Computed values

Within LDA, TiC [P63/mmc, hexagonal] is found to have an average DOS within approximately ±0.2 eV of the Fermi level of 0.264 states/eV per atom and a mean magnitude of the group velocity on the Fermi surface of 4.218 10⁵ m/s.
B2 RuAl [Pm-3m] (+4.5% shear strain between [001] and [110]) was studied in LAK, where its average DOS within approximately ±0.2 eV of the Fermi level equals 0.767 states/eV per atom, its mean magnitude of the group velocity on the Fermi surface equals 5.655 10⁵ m/s, its total energy per atom referenced to zero strain equals 11.07 meV atom⁻¹ and its shear stress equals 5.820 GPa.
ZrTaFe2Ir2Ga2 [P-4m2] was studied in PBEsol, where its average DOS within approximately ±0.2 eV of the Fermi level equals 0.328 states/eV per atom, its spin polarisation of the electronic states near the Fermi level equals 66.64 % and its maximum spin magnetic moment on a single atom equals 0.538 μ_B.
Within LDA (VWN), BiSbTe [P4/nmm, tetragonal] is found to have an average DOS within approximately ±0.2 eV of the Fermi level of 0.376 states/eV per atom.
Within PBEsol, RhCu5 [Cmmm] is found to have an average DOS within approximately ±0.2 eV of the Fermi level of 0.506 states/eV per atom, a GH of 56.71 GPa, a VRH Young's modulus of 154.4 GPa, a νH of 0.361, a polycrystalline longitudinal sound velocity of 5.135 km s⁻¹ and a speed of sound (shear waves, polycrystal) of 2.394 km s⁻¹.
Within optPBE-vdW, Ta3Co2Mo4 [P-3m1] is found to have an average DOS within approximately ±0.2 eV of the Fermi level of 1.033 states/eV per atom, a spin polarisation of the electronic states near the Fermi level of 11.06 % and a maximum spin magnetic moment on a single atom of 1.254 μ_B.
Within mBEEF, InTi4CN2 [P-6m2, hexagonal] is found to have an average DOS within approximately ±0.2 eV of the Fermi level of 0.435 states/eV per atom.
Within r2SCAN, Zr2Fe3Ni [R-3m] (remark: not the ground state) is found to have an average DOS within approximately ±0.2 eV of the Fermi level of 1.096 states/eV per atom, a spin polarisation of the electronic states near the Fermi level of -40.31 % and a maximum spin magnetic moment on a single atom of 2.500 μ_B.
AuNiZrSi2 [I-4m2, tetragonal] (on the lattice of ZrNiCuSi2) was studied in r2SCAN, where its average DOS within approximately ±0.2 eV of the Fermi level equals 0.313 states/eV per atom, its GH equals 88.58 GPa, its VRH Young's modulus equals 238.3 GPa, its elastic tensor component C11 equals 323.0 GPa, its elastic tensor component C12 equals 192.3 GPa and its elastic tensor component C13 equals 225.4 GPa.
Within rev-vdW-DF2, GaSb [Cmcm, orthorhombic] is found to have an average DOS within approximately ±0.2 eV of the Fermi level of 0.399 states/eV per atom, a mean magnitude of the group velocity on the Fermi surface of 9.869 10⁵ m/s and an E − EWZ of 138.4 meV atom⁻¹.
NiIr3 [P4/mmm, tetragonal] (on the lattice of Pt3Ni) was studied in PBEsol, where its average DOS within approximately ±0.2 eV of the Fermi level equals 1.309 states/eV per atom and its mean magnitude of the group velocity on the Fermi surface equals 3.624 10⁵ m/s.
NbW2AgAl5 [C2] (+1% biaxial strain in the (100) plane, other dimensions held) was studied in PBEsol (remark: doubtful: it relaxed to a cell whose proportions differ from the given one's by over 8%), where its average DOS within approximately ±0.2 eV of the Fermi level equals 0.536 states/eV per atom, its total energy per atom referenced to zero strain equals 2.713 meV atom⁻¹ and its mean in-plane stress σ∥ (positive = tensile) equals 2.829 GPa.
Within HSE06+D3(BJ), MoWNbSe6 [Cm, monoclinic] (at 1 GPa) is found to have an average DOS within approximately ±0.2 eV of the Fermi level of 0.307 states/eV per atom.
Within r2SCAN, Mo2IrCo2Pt3 [Pmm2] is found to have an average DOS within approximately ±0.2 eV of the Fermi level of 0.618 states/eV per atom, a spin polarisation of the electronic states near the Fermi level of 13.60 %, a GH of 114.7 GPa, a VRH Young's modulus of 300.9 GPa, a maximum spin magnetic moment on a single atom of 2.122 μ_B and a νH of 0.312.
NiPt2IrMo4 [Amm2, orthorhombic] was studied in r2SCAN, where its average DOS within approximately ±0.2 eV of the Fermi level equals 0.911 states/eV per atom.
Pd5Rh4 [I4/mmm, tetragonal] was studied in rMS-RPBEl, where its average DOS within approximately ±0.2 eV of the Fermi level equals 1.872 states/eV per atom.